Task: estimate the HSE06 result for the B_Ga–As_N center in α-GaN (charge +1, spin 1/2, about Cs symmetry, nucleus: Ga with 4 N at 1.95 to 2.10 Å, 3.12 Å from the atom with the most spin) (remark: the isotropic part lacks core polarization).
Answer: ⁶⁹Ga isotropic hyperfine coupling -20.1 MHz and ⁶⁹Ga anisotropic hyperfine parameter b (A∥ = a + 2b) 1.62 MHz